Within r²SCAN, RbKAs<sub>2</sub>O<sub>6</sub> in C2/c, No. 15 is found to have an average Rb Bader charge of 0.89 e, an average K Bader charge of 0.89 e, an average As Bader charge of 2.77 e and an average O Bader charge of -1.22 e.
Within r²SCAN, Zr<sub>4</sub>AgAuN<sub>2</sub> in Amm2, No. 38 is found to have an average Zr Bader charge of 1.59 e, an average Ag Bader charge of -0.93 e, an average Au Bader charge of -1.44 e and an average N Bader charge of -1.99 e.
Ba<sub>2</sub>AlNbO<sub>6</sub> (barium aluminum niobate) in R-3m, No. 166 was studied in r²SCAN, where its average Ba Bader charge equals 1.60 e, its average Al Bader charge equals 2.58 e, its average Nb Bader charge equals 2.78 e and its average O Bader charge equals -1.43 e.
Li<sub>8</sub>OBr<sub>3</sub>Cl<sub>3</sub> in R-3m, No. 166 was studied in r²SCAN, where its average Li Bader charge equals 0.90 e, its average O Bader charge equals -1.74 e, its average Br Bader charge equals -0.90 e and its average Cl Bader charge equals -0.93 e.